{"compound": "LaCr2BO6", "space_group": "R32", "method": "HSE", "computed direct gap Eg,dir [eV]": 3.987, "maximum local spin moment [Bohr magnetons]": 2.805}
{"compound": "La2YLuO6", "space_group": "P3m1", "method": "GGA-PBE", "computed direct gap Eg,dir [eV]": 3.497}